DFT results

Q: What does a learned potential, on a structure that the potential relaxed and DFT didn't give for K5MnMoO7 (No. 2)?
A: The MLIP-relaxed volume (no DFT relaxation) is 18.20 Å³ per atom, the energy of formation ΔE_f from a machine-learned interatomic potential at the geometry optimized with that potential rather than DFT is -1.929 eV/atom and the energy relative to competing phases from a machine-learning potential, on a geometry optimized with the potential but not with DFT is 68 meV/atom.

Q: What does a learned potential, on a structure that the potential relaxed and DFT didn't give for ordered Cs0.5Na0.5Sn (No. 142)?
A: The MLIP-relaxed volume (no DFT relaxation) is 38.15 Å³ per atom, the energy of formation ΔE_f from a machine-learned interatomic potential at the geometry optimized with that potential rather than DFT is -0.205 eV/atom and the energy relative to competing phases from a machine-learning potential, on a geometry optimized with the potential but not with DFT is 119 meV/atom.

Q: What does a learned potential, on a structure that the potential relaxed and DFT didn't give for Na4GeO4 (Cmcm)?
A: The MLIP-relaxed volume (no DFT relaxation) is 13.40 Å³ per atom, the energy of formation ΔE_f from a machine-learned interatomic potential at the geometry optimized with that potential rather than DFT is -1.919 eV/atom and the energy relative to competing phases from a machine-learning potential, on a geometry optimized with the potential but not with DFT is 60 meV/atom.

Task: estimate the a learned potential, on a structure that the potential relaxed and DFT didn't result for Tl2Co3O8 (No. 166).
Answer: MLIP-relaxed volume (no DFT relaxation) 11.05 Å³ per atom, energy of formation ΔE_f from a machine-learned interatomic potential at the geometry optimized with that potential rather than DFT -1.058 eV/atom and energy relative to competing phases from a machine-learning potential, on a geometry optimized with the potential but not with DFT 26 meV/atom

Task: estimate the a learned potential, on a structure that the potential relaxed and DFT didn't result for Li3AlGeO5 (No. 1).
Answer: MLIP-relaxed volume (no DFT relaxation) 10.25 Å³ per atom, energy of formation ΔE_f from a machine-learned interatomic potential at the geometry optimized with that potential rather than DFT -2.557 eV/atom and energy relative to competing phases from a machine-learning potential, on a geometry optimized with the potential but not with DFT 61 meV/atom

Q: What does a learned potential, on a structure that the potential relaxed and DFT didn't give for La2YMnO6 (No. 14)?
A: The MLIP-relaxed volume (no DFT relaxation) is 13.79 Å³ per atom, the energy of formation ΔE_f from a machine-learned interatomic potential at the geometry optimized with that potential rather than DFT is -3.418 eV/atom and the energy relative to competing phases from a machine-learning potential, on a geometry optimized with the potential but not with DFT is 28 meV/atom.

Task: estimate the a learned potential, on a structure that the potential relaxed and DFT didn't result for Y2Mn6O9 (C2/m).
Answer: MLIP-relaxed volume (no DFT relaxation) 12.57 Å³ per atom, energy of formation ΔE_f from a machine-learned interatomic potential at the geometry optimized with that potential rather than DFT -2.556 eV/atom and energy relative to competing phases from a machine-learning potential, on a geometry optimized with the potential but not with DFT 57 meV/atom

Task: estimate the a learned potential, on a structure that the potential relaxed and DFT didn't result for Ti5As6 (No. 12).
Answer: MLIP-relaxed volume (no DFT relaxation) 17.98 Å³ per atom, energy of formation ΔE_f from a machine-learned interatomic potential at the geometry optimized with that potential rather than DFT -0.828 eV/atom and energy relative to competing phases from a machine-learning potential, on a geometry optimized with the potential but not with DFT 74 meV/atom